DFT results

At the PET-OMat-S (machine-learned potential) level, orthorhombic MgZn₂Al₃ (No. 65) shows a volume of 17.0 Å³ per atom.
At the r2SCAN level, Cs2SrS2O8 (R-3m) shows a lowest optical phonon at the zone centre (negative if imaginary) of -51.98 cm⁻¹, a mean electronic relative permittivity of 2.576, a long-wavelength refractive index (mean over directions) of 1.605 and a birefringence (extraordinary less ordinary index) of -0.011.
According to r²SCAN+D3(BJ)-ATM, tetragonal ZrMg₂Ga (No. 139) has a formation energy of -0.13 eV per atom.
At the PBEsol+D3(BJ) level, monoclinic AgSn (No. 10) shows a density of states within about 0.4 eV of the Fermi level of 0.338 states/eV per atom.
At the r2SCAN level, rhombohedral Sc₃C₂ (No. 166) (constrained to the Sc₃N₂ lattice) shows a lowest optical phonon at the zone centre (negative if imaginary) of 145.1 cm⁻¹.
According to PBEsol, LiAlCl4 (I-4) has a lowest optical phonon at the zone centre (negative if imaginary) of 49.75 cm⁻¹.
At the GW (G0W0 from r²SCAN) level, tetragonal Cs₂TlVSe₄ (No. 121) shows a calculated band gap of 3.13 eV.
At the HSE06 level, tetragonal TiAgAl₅ (No. 123) (remark: doubtful: it includes the strain energy of another functional's geometry) shows a formation energy of -0.12 eV per atom.
At the HSE06 level, quaternary Heusler MnCoNiSn (biaxial ε∥ = +0.5%, (001) plane) shows a lowest optical phonon at the zone centre (negative if imaginary) of 185.5 cm⁻¹.
According to r2SCAN, CoRu3Pd4Si4 (I-42m) has a density of 8.819 g/cm³, a mean distance to the nearest neighbour of 2.361 Å, a lattice constant a of 5.234 Å, a lattice constant c of 12.38 Å, a mean distance from Co to its 8 nearest neighbours of 2.497 Å and a mean distance from Ru to its 8 nearest neighbours of 2.509 Å.
At the SCAN+rVV10 level, cubic Sn₃Ge (No. 225) shows a volume of 24.2 Å³ per atom.
According to SevenNet-l3i5 (machine-learned potential), tetragonal V₂Ir₃Si (No. 123) has a formation energy of -0.53 eV per atom.